{"formula": "SrYSn6", "sg": "P4/mmm", "xc": "PBE", "atomic volume [A^3/atom]": 27.6}